{"formula": "CoZr₂", "sg": "I4/mcm", "case": "(100) facet", "xc": "r²SCAN", "surface energy [J/m2]": 1.89}
{"formula": "Ga₃PSe₃", "sg": "R3m", "case": "(011̄2) facet", "xc": "r2SCAN+rVV10", "remark": "may be polar", "surface energy [J/m2]": 0.73}